First-principles data

Interstitial As in FeSi-type RuSi (P213) was studied in HSE06 (remark: the guest may have taken a host atom's site), where its shortest As–Ru bond length, q = +1 equals 2.39 Å and its shortest As–Ru bond length, q = 0 equals 2.39 Å.